Q: What does r2SCAN give for Co$_{4}$Ni$_{4}$Ir (space group I4/mmm)?
A: The Co 3d orbital occupancy per atom is 7.7, the occupied Co 3d band center relative to the Fermi level is -2.94 eV, the Ni 3d orbital occupancy per atom is 8.8, the occupied Ni 3d band center relative to the Fermi level is -2.25 eV, the Ir 5d orbital occupancy per atom is 8.1 and the occupied Ir 5d band center relative to the Fermi level is -3.50 eV.

Task: estimate the r2SCAN+rVV10 result for C14H14O6 (space group P-1).
Answer: valence-band separation E$_{v1}$ − E$_{v2}$ 0.24 eV

Task: estimate the r2SCAN result for MgPd$_{6}$Al$_{8}$ (space group R$\bar{3}$).
Answer: volume per atom 16.1 Å3/atom

Task: estimate the r2SCAN+rVV10 result for C24H16F4I2N2 (space group P-1).
Answer: bulk modulus 16 GPa